Formula, Space group, Theory, Calculated smallest direct gap [eV], Hole mass (harmonic mean over directions) [m_e]
Pb4CdS5, I4/m, hybrid DFT (HSE06), 1.506, 0.344